Br3 Cr2 I3, two-dimensional crystal by LDA => maximum site-projected spin moment 3.249 Bohr magnetons
Ba5 Nb2 O15 Ta2 (space group #164) by r2SCAN => formation energy -3.27 eV/atom
Bi1 La1 O6 Sc1 Ti1 (space group #6) by LDA (remark: doubtful: it includes the strain energy of another functional's geometry) => enthalpy of mixing ΔH_mix from the Pmm2 end members LaSc2BiO6 and LaTi2BiO6 -12.52 meV per atom
(11-20)-oriented As1 B2 Sb1 surface (space group #160), 3.5-Å-thick slab by HSE06 => ionization potential 5.67 eV
(100)-oriented Ba1 Cu1 O3 Sr1 surface (space group #59), 3.7-Å-thick slab by PBE (remark: doubtful) => maximum site-projected spin moment 0.136 Bohr magnetons
Cl2 Hf1 N2 Zr1 (space group #160), two-dimensional crystal, 3L by PBE+D3(BJ) => cleaving energy 0.29 J/m²
Al1 Hf4 N3 (space group #194), neutral Va_N (site 2 of 2), 48-atom cell, chemical potentials of the pure elements by PET-MAD-S 1.6 (machine-learned potential) => defect formation enthalpy ΔHf 3.49 eV
C2 W1 Zr1 (space group #166), Hf_Zr, substituted fraction x = 1/7 by LDA => mean density of states in a window of roughly ±0.4 eV centred on EF 0.293 states/eV per atom